DFT results

tetragonal Na2TlPO4 (space group I-42m, #121), (100)-oriented surface, film 14.1 angstroms in thickness
functional: HLE17
CBM depth below vacuum: 3.64 eV

orthorhombic ordered In0.4Ga0.6As0.4Sb0.6 (space group Imm2, #44), (100)-oriented surface, film 8.6 angstroms in thickness
functional: vdW-DF3-opt1
CBM depth below vacuum: 4.35 eV

trigonal ordered KHgAs0.5Sb0.5 (space group P3m1, #156), (11-20)-oriented surface, film 9.3 angstroms in thickness
functional: r2SCAN+D4
CBM depth below vacuum: 2.98 eV

LiScF4 (space group I41/a), (001) surface, 5.0 Å film
functional: HSE06 hybrid DFT
CBM depth below vacuum: 1.53 eV

hexagonal KLiS (potassium lithium sulfide) (space group P63/mmc, #194), (11-20)-oriented surface, film 10.4 angstroms in thickness
functional: DFT (PBEsol)
CBM depth below vacuum: 1.92 eV

monoclinic ScCuSSe (space group C2/m, #12), (110)-oriented surface, film 10.7 angstroms in thickness
functional: r2SCAN meta-GGA
CBM depth below vacuum: 4.06 eV

Cs2ThI6, (111) film, about 14 Å thick (on the ordered crystal's own axes)
functional: DFT (PBEsol)
CBM depth below vacuum: 2.77 eV

Bi2Sb2S3Se3 (space group Pmc21), sheet, 2 layers
functional: r2SCAN+D3(BJ)
remark: doubtful
CBM depth below vacuum: 4.37 eV

LaCuS2 (space group Pnma), (100) surface, 7.2 Å film
functional: r2SCAN+SOC
CBM depth below vacuum: 2.96 eV

orthorhombic ordered Mg0.5Zn0.5O (space group Pna21, #33), (100)-oriented surface, film 11.3 angstroms in thickness
functional: r2SCAN meta-GGA
CBM depth below vacuum: 3.26 eV

orthorhombic IrIn2BiO8 (iridium indium bismuth oxide) (space group Cmmm, #65), (010)-oriented surface, film 3.5 angstroms in thickness
functional: HSE06 hybrid DFT
remark: not the ground state
CBM depth below vacuum: 5.18 eV

monoclinic RhSbSe4 (space group C2/m, #12), sheet, 1 ML
functional: HISS+SOC
CBM depth below vacuum: 5.04 eV

monoclinic FeSeS (space group P21/c, #14), (010)-oriented surface, film 11.0 angstroms in thickness
functional: HISS
CBM depth below vacuum: 3.76 eV

hexagonal tungsten ditelluride (space group P-6m2, #187), sheet, 1 ML
functional: vdW-DF-cx
CBM depth below vacuum: 3.61 eV

monoclinic calcium pyrotantalate (space group C2/m, #12), (110)-oriented surface, film 10.9 angstroms in thickness
functional: r2SCAN meta-GGA
CBM depth below vacuum: 2.12 eV

monoclinic LiCaGaN2 (lithium calcium gallium nitride) (space group P21/c, #14), (010)-oriented surface, film 10.3 angstroms in thickness
functional: DFT (PBEsol)
CBM depth below vacuum: 2.17 eV